Computed values

transition-state theory on HSE06-D3(BJ)//r²SCAN+rVV10 run on hydroxylated m-HfO2(-111) (2.3 terminal OH/nm², 2.3 bridging OH/nm²), HfCl4 adsorbed on a full inhibitor layer of aniline (bound by aniline + OH* → C6H6N* + H2O; 4.6 per nm²), less one molecule per cell,, 1.31 nm² surface unit cell, gas-phase pressure of 10 Pa (remark: not checked against measurements; with estimated vibrations) finished: log10 θ_eq of the intact molecule at 250 °C, neglecting reactions = -7.6
optB88-vdW//r²SCAN+rVV10 run on clean TiN (100) facet, reaction Ru(cymene)(chd) → Ru(cymene)* + chd* (Ru(cymene)(chd) = (1,3-cyclohexadiene)(p-cymene)ruthenium) at a full inhibitor layer of bis(dimethylamino)dimethylsilane (bound by SiMe2(NMe2)2 → SiC4H12N* + C2H6N*; 1.1 per nm²), less one molecule per cell,, lateral cell area: 1.78 nm² (remark: not checked against measurements) finished: transition-state energy relative to the separated reactants = -0.43 eV, barrier height measured from the adsorbed state = 1.06 eV, reaction energy with the products still adsorbed, referenced to the separated reactants = -2.13 eV
transition-state theory on HSE06-D3(BJ)//r²SCAN+rVV10 run on OH-terminated amorphous SiO2 (4.1 OH nm⁻²), reaction O-H* + MoCl5 → O-MoCl4* + HCl at a full inhibitor layer of octylphosphonic acid (bound by OctPO3H2 + OH* → PC8H18O3* + H2O; 4.1 per nm²), less one molecule per cell,, 1.45 nm² surface unit cell, gas-phase pressure of 10 Pa (remark: not checked against measurements; an unconfirmed saddle; one patch of a glass that a learned potential made; the reference layer relaxed to a lower form; the separated products may be too high; the slab has a lower form; with estimated vibrations) finished: log10 of the net rate per site in s⁻¹ at 250 °C, ignoring competing reactions = -5.5, log10 of the net rate per site in s⁻¹ at 400 °C, ignoring competing reactions = -4.5, log10 of the net rate per site in s⁻¹ at 550 °C, ignoring competing reactions = -3.8
transition-state theory on optB88-vdW//r²SCAN+rVV10 run on W(110), with half a layer of O in threefold hollows (2×1), reaction MoO2Cl2 → MoO2Cl* + Cl* at a full inhibitor layer of aniline (bound by aniline → C6H6N* + ½ H2; 3.5 per nm²), 1.70 nm² cell, gas at 10 Pa (remark: not checked against measurements; from a constrained structure, not a true saddle; the top may be a constrained point on the way into the layer; with estimated vibrations) finished: log10 of the rate constant from the adsorbed state in s⁻¹ at 400 °C = 7.3
transition-state theory on optB88-vdW//r²SCAN+rVV10 run on bare Ru(0001) surface, reaction Ru(tmm)(CO)3 → C7H5O3Ru* + H* (by C-H scission; Ru(tmm)(CO)3 = tricarbonyl(trimethylenemethane)ruthenium) at a full inhibitor layer of pinacolborane (bound by HBpin → BC6H12O2* + ½ H2; 2.5 per nm²), 1.57 nm² surface unit cell, gas-phase pressure of 10 Pa (remark: not checked against measurements; assumes that the H is carried off; from a constrained structure, not a true saddle; the inhibitors move aside, over an unknown barrier; the top may be a constrained point on the way into the layer; with estimated vibrations) finished: log10 of the net rate per site in s⁻¹ at 150 °C, ignoring competing reactions = -19.7, log10 of the net rate per site in s⁻¹ at 250 °C, ignoring competing reactions = -16.2, log10 of the net rate per site in s⁻¹ at 350 °C, ignoring competing reactions = -13.9
transition-state theory on r²SCAN+rVV10 run on β-Si3N4(0001) with 6.0 OH and 6.0 NH per nm², carrying the product of O-H* + Mo(MeCp)(CO)2(NO) → O-Mo(CO)2(NO)* + MeCpH, reaction Mo(CO)2(NO)* + H2 → Mo(CO)(NO)(H2)* + CO, 1.50 nm² cell, gas at 10 Pa (remark: not checked against measurements; a higher saddle may lie on the way; the precursor's own reaction is doubtful; the saddle may be that of another motion; the slab has a lower form) finished: Arrhenius activation energy of the surface reaction starting from the adsorbed state at 250 °C = 1.34 eV, log10 of the frequency factor for reaction of the adsorbed molecule in s⁻¹ at 250 °C = 14.2, log10 of the rate constant from the adsorbed state in s⁻¹ at 250 °C = 1.3, log10(k_−1/s⁻¹) for the reverse step at 250 °C = 12.3, log10 of the probability of reaction per gas-surface collision at 250 °C = -12.6
transition-state theory on r²SCAN+rVV10 run on Mo(110) with a (2×1) overlayer of 0.5 ML O in threefold hollow sites, reaction Ru(tmm)(CO)3 → RuC6H6O2* + CO* (Ru(tmm)(CO)3 = tricarbonyl(trimethylenemethane)ruthenium), 1.12 nm² surface unit cell, gas-phase pressure of 10 Pa (remark: this method missed its lab check on sticking probabilities; a lower, reacted state exists; the product can fall back, so it assumes a further step that takes 1 s; with estimated vibrations) finished: log10 of the net rate per site in s⁻¹ at 150 °C, ignoring competing reactions = -1.2, log10 of the net rate per site in s⁻¹ at 250 °C, ignoring competing reactions = -3.9, log10 of the net rate per site in s⁻¹ at 350 °C, ignoring competing reactions = -5.7, log10 of the net rate per site in s⁻¹ at 450 °C, ignoring competing reactions = -7.0
transition-state theory on optB88-vdW//r²SCAN+rVV10 run on bare Cu(111) surface, reaction [C5H9O2]* + Ru(tmm)(CO)3 → [C5H9O2]Ru(tmm)(CO)2* + CO (Ru(tmm)(CO)3 = tricarbonyl(trimethylenemethane)ruthenium) at a full inhibitor layer of pivalic acid (bound by tBuCOOH → C5H9O2* + ½ H2; 3.4 per nm²), 1.48 nm² surface unit cell, gas-phase pressure of 10 Pa (remark: not checked against measurements; a higher saddle may lie on the way; an unconfirmed saddle; with estimated vibrations) finished: log10 of the net rate per site in s⁻¹ at 150 °C, ignoring competing reactions = -28.2, log10 of the net rate per site in s⁻¹ at 250 °C, ignoring competing reactions = -23.0, log10 of the net rate per site in s⁻¹ at 350 °C, ignoring competing reactions = -19.5
transition-state theory on rev-vdW-DF2//r²SCAN+rVV10 run on OH-terminated amorphous Al2O3 (7.2 OH nm⁻²), reaction [C6H6N]* + WOCl4 → Cl* + [C6H6N]WOCl3 at a full inhibitor layer of aniline (bound by aniline + OH* → C6H6N* + H2O; 4.5 per nm²), less one molecule per cell,, 1.11 nm² surface unit cell, gas-phase pressure of 10 Pa (remark: not checked against measurements; from a constrained structure, not a true saddle; one patch of a glass that a learned potential made; the slab has a lower form; with estimated vibrations) finished: Arrhenius activation energy of the surface reaction starting from the adsorbed state at 400 °C = 1.04 eV, log10 of the rate constant from the adsorbed state in s⁻¹ at 400 °C = 5.5, log10 of the probability of reaction per gas-surface collision at 400 °C = -8.1
transition-state theory on optB88-vdW//r²SCAN+rVV10 run on amorphous MoO3 with an OH density of 4.1 nm⁻², as a model of native Mo oxide, reaction O-H* + Hf(MeCp)2Me2 → O-Hf(MeCp)2Me* + CH4 (Hf(MeCp)2Me2 = dimethylbis(methylcyclopentadienyl)hafnium), 1.46 nm² surface unit cell, gas-phase pressure of 10 Pa (remark: r2SCAN+rVV10 missed its lab check on sticking probabilities; from a constrained structure, not a true saddle; one patch of a glass that a learned potential made; with estimated vibrations) finished: Arrhenius activation energy of the surface reaction starting from the adsorbed state at 250 °C = 0.40 eV, log10 of the rate constant from the adsorbed state in s⁻¹ at 250 °C = 8.2, log10 of the probability of reaction per gas-surface collision at 250 °C = -0.1
transition-state theory on optB88-vdW//r²SCAN+rVV10 run on bare cubic TaN(100), distorted, reaction Ru(EtCp)(NC4H4) → Ru(NC4H4)* + EtCp* (Ru(EtCp)(NC4H4) = (ethylcyclopentadienyl)(pyrrolyl)ruthenium), 1.54 nm² cell, gas at 10 Pa (remark: r2SCAN+rVV10 missed its lab check on sticking probabilities; a higher saddle may lie on the way; a structure isn't fully relaxed; crowded by its periodic images; its electronic state is in doubt; the adsorbed molecule has a nearly broken bond; the ideal slab's distortion is peculiar to this cell; with estimated vibrations) finished: log10 of the rate constant from the adsorbed state in s⁻¹ at 250 °C = 0.4